DFT results

UMoC$_2$ (Pnma, orthorhombic), (0 0 1) surface plane, 16.5 Å film by SG4 → theoretical band gap 0.00 eV
Mg$_2$ZnSi (Amm2, orthorhombic) by DFT (PBEsol) → energy of formation -0.08 eV/atom
Cd2SSe (Cm), neutral Cd vacancy (site 2 of 4), 32-atom cell, from the pure elements by DFT (r2SCAN) → defect formation energy 4.30 eV
CdCu5As2S6Se2 (Pm), far pair by DFT (PBEsol) → density of states within about 0.4 eV of the Fermi level 0.323 states/eV per atom, interaction energy of the pair (negative for attraction) -0.112 eV
TiTaMo2 (P4/mmm), Sc substituting for Ta, 1 in 8 by hybrid DFT (HSE06) → density of states within about 0.4 eV of the Fermi level 1.080 states/eV per atom
Ba$_2$Au$_5$Ga (I4mm, tetragonal), (1 0 0) surface plane, 16.3 Å film by r2SCAN+SOC → work function 3.83 eV
MgTaRuIr (F$\bar{4}$3m, cubic), Li$_{Mg}$, 1 in 8 by MS-B86bl → theoretical gap between filled and empty levels 0.000 eV
Cs$_2$CuAuCl$_2$Br$_4$ (I4/mmm, tetragonal), (1 0 0) surface plane, 7.5 Å film by hybrid DFT (HSE06) → theoretical band gap 1.93 eV
MgHfZn (P4/nmm), (100) surface, 6.4 Å film by rev-vdW-DF2 → density of states within about 0.2 eV of the Fermi level 0.766 states/eV per atom
Na$_3$AgAu$_2$C$_6$ (C2/m, monoclinic) by PET-OMat-S (machine-learned potential) → bulk modulus 46 GPa
Sr2AlNbO6 (Fm-3m), Na substituting for Al, 1 in 4 by DFT (PBEsol) (remark: doubtful: the moment doesn't fit the electron count, so bands are partly filled on this k-mesh) → net spin moment of the cell 1.817 μB, largest spin moment on one atom 0.271 μB
HfZr (P$\bar{6}$m2, hexagonal), neutral V$_{Hf}$, under +3% of biaxial strain in the (0001) plane, 36-atom cell by DFT (PBEsol) → mean outward shift of the defect site's first shell of neighbours -0.019 Å, largest shift of a host atom 0.044 Å